Simulation summary

Lu4Hf3Se12 [C2/m]
functional: r2SCAN+D4
bulk modulus B0: 32 GPa

chalcopyrite Sb2SiZn (100) surface
functional: the study of adsorption in HSE06+D4 (starting from r2SCAN's structures)
O adsorption energy (HSE06+D4): -1.24 eV
S adsorption energy (HSE06+D4): -1.96 eV
oxygen adsorption energy minus sulfur adsorption energy using HSE06 with the D4 dispersion correction: 0.72 eV

LaRhGeO5 [Pbam]
functional: DFT (r2SCAN)
density: 6.71 g/cm^3
atomisation energy per atom: 5.63 eV per atom

Cr4InMnSe8 [#216]
functional: DFT (r2SCAN)
maximum magnetic moment on an individual atom: 4.28 Bohr magnetons
net magnetization: 0.66 T
absolute DOS spin polarization at EF: 90 %
E(lowest non-FM order) − E(FM): 15 meV per magnetic atom

NiCr2O7 (nickel dichromate) [#15]
functional: r2SCAN+U
atomic volume: 13.1 Å3/atom

VO2F (vanadium dioxyfluoride) [#14]
functional: r2SCAN+U+rVV10
density: 3.69 g/cm^3
energy above the lowest-energy combination of other phases: -1 meV/atom

NiSi (nickel monosilicide) [#63]
functional: DFT (r2SCAN)
formation energy: -0.25 eV per atom
measured: NiSi (Pnma): formation enthalpy = -85.9 kJ/mol

Bi8Rh5 [#2]
functional: r2SCAN+rVV10
atomic volume: 23.9 Å3/atom